Computed values

Compound; Symmetry; Method; Isotropic Eliashberg Tc [K]
PtGe2; Fm-3m; isotropic Eliashberg theory in PBEsol; 2.4